Simulation summary

r2SCAN predicts that barium gadolinium niobate double perovskite in No. 87 has a maximum phonon wavenumber of 787 1/cm, a mean vibrational frequency of 269 1/cm, an equivalent Debye temperature for the first phonon frequency moment of 516 K, a maximum phonon gap width Δω_max of 125 1/cm, a zero-point energy correction of 50.0 meV atom⁻¹ and a constant-volume specific heat (Cv, 298 K) of 0.338 J/g·K.
r2SCAN gives Ca4GeP4 in P42/nmc a mean phonon frequency ⟨ω⟩ for Ca atoms of 167 1/cm, a mean phonon frequency ⟨ω⟩ for Ge atoms of 194 1/cm and a mean phonon frequency ⟨ω⟩ for P atoms of 229 1/cm.
HSE06+SOC predicts that electron transport in rhombohedral Ba2NBr in No. 166 has an absolute Seebeck coefficient S(T = 300 K) at doping level N = 1e+18 cm⁻³ of -528 μV/K, an absolute Seebeck coefficient S(T = 300 K) at doping level N = 1e+19 cm⁻³ of -331 μV/K, an absolute Seebeck coefficient S(T = 300 K) at doping level N = 1e+20 cm⁻³ of -150 μV/K and an absolute Seebeck coefficient S(T = 300 K) at doping level N = 1e+21 cm⁻³ of -40 μV/K.
r2SCAN+SOC gives holes in LaY2In3Te6 in C2/m (remark: The undoped crystal's own electrons and holes change the coefficient by 10 μV/K or more up to 10¹⁸ per cm³ at 300 K, up to 10¹⁹ at 600 K and up to 10¹⁹ at 900 K, and the second set's often at heavier doping and lower temperature too. Those values hang on the gap, and on giving electrons and holes the same relaxation time. r2SCAN usually makes a gap too narrow. HSE06 gives these bands a gap of 0.28 eV) an absolute Seebeck coefficient S(T = 300 K) at doping level N = 1e+18 cm⁻³ of 231 μV/K, an absolute Seebeck coefficient S(T = 300 K) at doping level N = 1e+19 cm⁻³ of 107 μV/K and an absolute Seebeck coefficient S(T = 300 K) at doping level N = 1e+20 cm⁻³ of 30 μV/K.